DFT results

Q: What does r²SCAN+rVV10 give for Ba2ThTiS6 (space group C2/m)?
A: The distance to the next valence band is 0.27 eV.

Task: estimate the r²SCAN result for CsZn4(BO3)3 (space group P2/c).
Answer: distance to the next valence band 0.00 eV

Task: estimate the r²SCAN+rVV10 result for vacancy-ordered double perovskite Cs2PdBr6 (space group Fm-3m).
Answer: distance to the next valence band 0.00 eV

Q: What does r²SCAN+rVV10 give for CsAgSnCl6 (space group P312)?
A: The distance to the next valence band is 0.00 eV.

Task: estimate the r²SCAN result for KAsO3 (space group P-1).
Answer: distance to the next valence band 0.00 eV

Q: What does r²SCAN give for Ba3InB9O18 (space group P63/m)?
A: The distance to the next valence band is 0.00 eV.

Q: What does r²SCAN give for RaTa2V2O11 (space group R-3m)?
A: The distance to the next valence band is 0.07 eV.

Task: estimate the r²SCAN+rVV10 result for C16H18OS (space group P-1).
Answer: distance to the next valence band 0.00 eV